Calculated properties

## InVHf₂ (space group P4/mmm)
PBEsol results
reflectance (589 nm): 53.38 %
real part of the complex refractive index at 589 nm: 4.519
k at 589 nm: 2.883
real part of the complex refractive index at 193 nm: 1.108
k at 193 nm: 2.098

## CuLaO₃ (space group R3̄c), uniaxial [0001] strain of -2%
PBEsol results
reflectance (589 nm): 42.32 %
real part of the complex refractive index at 589 nm: 1.454
k at 589 nm: 2.015
real part of the complex refractive index at 193 nm: 2.024
k at 193 nm: 0.776